According to r2SCAN, a neutral Zn-on-Cd antisite (site 2 of 3) in Cd3Zn5Se8 in Pmm2 (32-atom cell) has a mean outward shift of the defect site's first shell of neighbours of -0.165 Å and a largest shift of a host atom of 0.175 Å. According to r2SCAN, a neutral vacant Te site (site 2 of 7) in Cd2Hg3Zn2Te7 in #8 (42 atoms per supercell) has a mean outward shift of the defect site's first shell of neighbours of -0.212 Å and a largest shift of a host atom of 2.377 Å. At the r²SCAN+rVV10 level, a neutral vacant S site (site 5 of 5) in ordered PtS1.25Te0.75 in #6 (24 atoms per supercell) shows a mean outward shift of the defect site's first shell of neighbours of 0.047 Å and a largest shift of a host atom of 0.131 Å. At the r2SCAN level, a neutral vacant Fe site in RuFeP4 in #10 (24 atoms per supercell) shows a mean outward shift of the defect site's first shell of neighbours of -0.033 Å and a largest shift of a host atom of 0.135 Å. According to r2SCAN, a neutral vacant Sc site (site 4 of 4) in Sc4InAl2N7 in #8 (42 atoms per supercell) has a mean outward shift of the defect site's first shell of neighbours of 0.131 Å and a largest shift of a host atom of 0.221 Å. At the r2SCAN level, a neutral Pd vacancy (next to 4 Cu and 8 Pd) in Pd6CuBi in P4/mmm (32-atom cell) shows a mean outward shift of the defect site's first shell of neighbours of -0.060 Å and a largest shift of a host atom of 0.120 Å. According to PBEsol, a neutral vacant Pu site in PuIn3 in #221 (32 atoms per supercell) has a mean outward shift of the defect site's first shell of neighbours of -0.090 Å and a largest shift of a host atom of 0.090 Å. At the r2SCAN level, a neutral Pd vacancy (13-fold site) in Pd4Sn in Fdd2 (30-atom cell) shows a mean outward shift of the defect site's first shell of neighbours of -0.052 Å and a largest shift of a host atom of 0.243 Å.